Compound & Symmetry & Method & Result \\
\hline
CrAt$_3$ & R-3, No. 148 & r2SCAN+rVV10 & formation energy from the elements -0.41 eV per atom \\
ScZrPtZn & Pmmm, No. 47 & r²SCAN & σ$_{abs}$/V for a small spherical nanoparticle in water at λ = 400–700 nm 20 μm²/μm³; σ$_{abs}$/V for a small spherical nanoparticle in water at λ = 700–1350 nm 5.8 μm²/μm³ \\
Ca$_2$RuSi$_2$ & C2/m, No. 12 & r²SCAN & atomic volume 20.8 Å³ per atom \\
Ca2Ni2Al & C2/c & r²SCAN & formation energy from the elements -0.29 eV per atom \\
CdP$_2$ & P2$_1$/c, No. 14 & r²SCAN & c-axis hole mass m$_h$,c 0.17 m_e; hole effective mass perpendicular to the bc plane 1.5 m_e; b-axis hole mass m$_h$,b 6.8 m_e \\
Hf$_4$Fe$_3$Ni & Pmmm, No. 47 & r²SCAN & computed SOC-corrected band gap 0.00 eV \\
CaBi$_3$S$_6$ & P2$_1$/m, No. 11 & r2SCAN+rVV10 & modulus of elasticity in shear 16.0 GPa; tensile modulus 42.8 GPa; Poisson ratio (ν) 0.34; ρ$_{calc}$ 5.69 g/cm³; modulus of hydrostatic compression 43.0 GPa; universal elastic anisotropy (A$_U$) 1.5 \\
RaCr5Se8 & C2/m & r²SCAN & product of resistivity and electron mean free path along the least favourable axis 129 ×10⁻¹⁶ Ω m²; degree of transport spin polarisation 100 % \\